Computed values

* the reaction RuH2(PF3)4(g) + 4 O3(g) → Ru(s) + 4 POF3(g) + H2(g) + 4 O2(g): CCSD(T) with measured sublimation enthalpies reaction enthalpy at 298 K -16.16 eV
* reaction Mo(N(CH3)2)4(g) → Mo(s) + 4 HCN(g) + 4 H2(g) + 4 CH3(g): CCSD(T) with measured sublimation enthalpies reaction enthalpy at 298 K 10.07 eV